Computed values

Ni7GaAs2 (I4/mmm), +1% biaxial strain in the (001) plane by PBEsol+DMFT → largest lasting moment of a d shell in the paramagnet 0.081 μB, largest instantaneous moment of a d shell 0.999 μB, mass enhancement of the quasiparticles 1.404
trigonal MoSn₄S₈Se₂ (P3m1, No. 156) by PBEsol+DMFT → largest lasting moment of a d shell in the paramagnet 0.587 μB, largest instantaneous moment of a d shell 1.970 μB, mass enhancement of the quasiparticles 1.494
TaMo3O8 (R-3) by PBEsol+DMFT → largest lasting moment of a d shell in the paramagnet 1.987 μB, largest instantaneous moment of a d shell 2.381 μB
rhombohedral LiFeHfSnO₆ (R3, No. 146), in the unit cell of LiFeHfTiO₆ by PBEsol+DMFT → largest lasting moment of a d shell in the paramagnet 4.693 μB, largest instantaneous moment of a d shell 4.721 μB
tetragonal Mg₂Nb₂Sc (I4/mmm, No. 139) by PBEsol+DMFT → largest lasting moment of a d shell in the paramagnet 0.170 μB, largest instantaneous moment of a d shell 1.805 μB, mass enhancement of the quasiparticles 1.108
orthorhombic PtPdGe₂ (Pmn2₁, No. 31), under biaxial strain of +1.5% in the (001) plane by PBEsol+DMFT → largest lasting moment of a d shell in the paramagnet 0.019 μB, largest instantaneous moment of a d shell 0.776 μB, mass enhancement of the quasiparticles 1.009
rhombohedral Fe₄CoIn₂ (R3̄m, No. 166), under uniaxial strain of +1.5% in the [0001] direction, other dimensions fixed by PBEsol+DMFT → largest lasting moment of a d shell in the paramagnet 2.184 μB, largest instantaneous moment of a d shell 2.534 μB
2H-BaNiO₃ (P6₃/mmc, No. 194), under biaxial strain of -2% in the (112̄0) plane by PBEsol+DMFT → largest lasting moment of a d shell in the paramagnet 0.013 μB, largest instantaneous moment of a d shell 1.175 μB
B27-TiB, [100] axis strained uniaxially by +4.5% by PBEsol+DMFT → largest lasting moment of a d shell in the paramagnet 0.101 μB, largest instantaneous moment of a d shell 1.575 μB, mass enhancement of the quasiparticles 1.151
orthorhombic TaMnIr₂ (Pmmm, No. 47), (001) in-plane biaxial strain of +1.5%, no out-of-plane cell relaxation by PBEsol+DMFT (remark: not the ground state) → largest lasting moment of a d shell in the paramagnet 2.244 μB, largest instantaneous moment of a d shell 2.819 μB
monoclinic Cr₂TiTaN₄ (Cm, No. 8) by PBEsol+DMFT → largest lasting moment of a d shell in the paramagnet 2.617 μB, largest instantaneous moment of a d shell 2.901 μB
trigonal Co₂SeS (P3̄m1, No. 164) by PBEsol+DMFT → largest lasting moment of a d shell in the paramagnet 0.483 μB, largest instantaneous moment of a d shell 1.486 μB, mass enhancement of the quasiparticles 1.750
cubic Mn₄Ru₈SbAs₃ (Pm3̄m, No. 221), [001] axis strained uniaxially by -1.5% by PBEsol+DMFT → largest lasting moment of a d shell in the paramagnet 3.569 μB, largest instantaneous moment of a d shell 3.722 μB
hexagonal SrNiO₃ (P6₃/mmc, No. 194) by PBEsol+DMFT → largest lasting moment of a d shell in the paramagnet 0.000 μB, largest instantaneous moment of a d shell 1.175 μB
orthorhombic Co₃Rh₃Pt₂ (Pmm2, No. 25) by PBEsol+DMFT → largest lasting moment of a d shell in the paramagnet 1.260 μB, largest instantaneous moment of a d shell 1.810 μB, mass enhancement of the quasiparticles 2.341
tetragonal V₇Ni (I4/mmm, No. 139) by PBEsol+DMFT → largest lasting moment of a d shell in the paramagnet 0.260 μB, largest instantaneous moment of a d shell 1.918 μB, mass enhancement of the quasiparticles 1.305
tetragonal Fe₅Sn₄Si (P4/mmm, No. 123) by PBEsol+DMFT → largest lasting moment of a d shell in the paramagnet 0.476 μB, largest instantaneous moment of a d shell 1.738 μB, mass enhancement of the quasiparticles 1.797
trigonal NaPdAu₃C₆N₆ (P312, No. 149), external pressure of 4 GPa by PBEsol+DMFT → largest lasting moment of a d shell in the paramagnet 1.297 μB, largest instantaneous moment of a d shell 1.508 μB
trigonal Ti₃VS₃Se₅ (P3m1, No. 156), under uniaxial strain of +3% in the [11̄00] direction, other dimensions fixed by PBEsol+DMFT → largest lasting moment of a d shell in the paramagnet 0.687 μB, largest instantaneous moment of a d shell 1.890 μB, mass enhancement of the quasiparticles 1.644
VPdAu6 (C2/m) by PBEsol+DMFT → largest lasting moment of a d shell in the paramagnet 3.044 μB, largest instantaneous moment of a d shell 3.272 μB
orthorhombic Ru₃CoPt₂Ni₂ (Pmmm, No. 47) by PBEsol+DMFT → largest lasting moment of a d shell in the paramagnet 0.702 μB, largest instantaneous moment of a d shell 1.607 μB, mass enhancement of the quasiparticles 1.584
monoclinic Hf₂TiCrN₄ (P2/m, No. 10) by PBEsol+DMFT → largest lasting moment of a d shell in the paramagnet 1.520 μB, largest instantaneous moment of a d shell 2.234 μB, mass enhancement of the quasiparticles 2.969
HfPdMn (I4mm) by PBEsol+DMFT (remark: not the ground state) → largest lasting moment of a d shell in the paramagnet 3.353 μB, largest instantaneous moment of a d shell 3.539 μB
cubic BaCaRuGaO₆ (F4̄3m, No. 216) by PBEsol+DMFT (remark: not the ground state) → largest lasting moment of a d shell in the paramagnet 2.310 μB, largest instantaneous moment of a d shell 2.632 μB